Computed values

Within G0W0+BSE, α-cristobalite germanium dioxide (space group P4<sub>1</sub>2<sub>1</sub>2, #92) (under uniaxial strain of -2.4% in the [110] direction) is found to have an E<sub>b</sub> (lowest direct exciton) of 0.820 eV and an index of refraction at 589 nm (excitons included) of 1.735. Experimentally, unstrained GeO2 (phase not stated) has a refractive index of 2.016 (at 589 nm, 6-coordinate polymorph).
C<sub>22</sub>I<sub>14</sub> (space group C2/m, #12) was studied in PET-MAD-S 1.6+D3(BJ) (machine-learned potential), where its atomic volume equals 23.9 Å³ per atom.
Ti<sub>4</sub>MoCu<sub>3</sub> (space group P4/mmm, #123) (-2.4% strain along the [100] axis, no transverse cell relaxation) was studied in EAM (force field), where its strain energy equals 4.412 meV per atom and its tension-positive uniaxial stress equals -3.957 GPa.
InGa<sub>2</sub>BSb<sub>4</sub> (space group R3m, #160) (at a pressure of 1 GPa) was studied in r2SCAN meta-GGA, where its calculated band gap equals 0.00 eV.